Computed values

## Pt4S3Se5 (#6), atomically thin sheet, layer number N = 1
HSE06+D3 results
computed smallest valence-to-conduction band gap at the same k-point: 2.104 eV

## Tl2TeCl2Br4 (#12)
HSE06 hybrid DFT results
computed smallest valence-to-conduction band gap at the same k-point: 3.171 eV
hole effective mass mh* harmonically averaged over directions: 2.099 m_e

## AgC4N3 (Ima2), sheet, 2 layers
HLE16 results
computed smallest valence-to-conduction band gap at the same k-point: 3.760 eV

## (0 1 0) In2Al2AsSb3 surface (#1), 6.6 Å slab
r2SCAN meta-GGA results
computed smallest valence-to-conduction band gap at the same k-point: 0.595 eV